Computed values

D022 niobium trialuminide (-0.8% biaxial strain in the (110) plane) was studied in HSE06, where its lowest ω_opt(Γ) (< 0 if imaginary) equals 182.2 1/cm.